GaAlSbP (#6)
functional: DFT (r2SCAN)
remark: doubtful: it includes the strain energy of another functional's geometry
mixing energy relative to GaAlSb2 and GaAlP2 in the R3m structure: 74.38 meV per atom